DFT results

| Formula | Space group | Theory | Result |
|---|---|---|---|
| Cs<sub>4</sub>Ag<sub>3</sub>CuF<sub>12</sub> | Im-3m | r²SCAN+U | mean Bader atomic volume of cesium 30.3 Å^3; mean Bader atomic volume of silver 15.5 Å^3; mean Bader atomic volume of copper 7.3 Å^3; mean Bader atomic volume of fluorine 13.5 Å^3 |
| AuIn<sub>3</sub>Ga<sub>3</sub>Ge<sub>2</sub> | P-62m | r²SCAN | mean Bader atomic volume of gold 24.0 Å^3; mean Bader atomic volume of indium 21.8 Å^3; mean Bader atomic volume of gallium 17.5 Å^3; mean Bader atomic volume of germanium 22.6 Å^3 |
| Y<sub>4</sub>Ir | I4/m | r²SCAN | mean Bader atomic volume of yttrium 25.8 Å^3; mean Bader atomic volume of iridium 38.1 Å^3 |
| BaV<sub>2</sub>P<sub>2</sub> | I4/mmm | r²SCAN | mean Bader atomic volume of barium 25.5 Å^3; mean Bader atomic volume of vanadium 11.8 Å^3; mean Bader atomic volume of phosphorus 26.0 Å^3 |